| Compound | Space group | Case | Theory | Result |
|---|---|---|---|---|
| PtPd5As | P4/mmm | -1.5% biaxial strain in the (001) plane | TM | density of states within about 0.2 eV of the Fermi energy 0.633 states/eV per atom; energy difference ΔE with respect to the unstrained lattice 5.556 meV atom⁻¹; half-trace of the in-plane stress tensor (compression negative) -3.704 GPa |
| Ta6WMo | I4/mmm | +1% biaxial strain in the (110) plane, other dimensions held | PET-OMAD-S (machine-learned potential) | energy difference ΔE with respect to the unstrained lattice 4.308 meV atom⁻¹; half-trace of the in-plane stress tensor (compression negative) 3.980 GPa |
| Nb₂PtNi₃ | #25 | - | vdW-DF-cx | computed bandgap 0.0 eV |
| Ga₄SeS₃ | #1 | - | GW (G0W0@r²SCAN) | computed bandgap 2.7 eV |
| nickel(II) oxide (NiO) | #166 | +0.75% [1-100] uniaxial strain | PBEsol+DMFT | maximum long-time d-shell magnetic moment in the paramagnetic phase 1.878 μB; maximum equal-time d-shell moment 1.908 μB |
| BeCd₃TeS₃ | #38 | - | PBEsol+D3(BJ) | average electron effective mass 0.14 m0 |
| Cs₆O₂ClBr | #65 | - | HSE | computed direct band gap 1.831 eV |
| Pb₂CuInO₃S | #129 | - | GGA-PBEsol | strong-absorption edge at α = 10 × 10⁴ cm⁻¹ 1.626 eV; R at 589 nm 31.19 %; real refractive index (589 nm) 3.255; extinction coefficient at 589 nm 0.903; real refractive index (193 nm) 1.829; extinction coefficient at 193 nm 2.061 |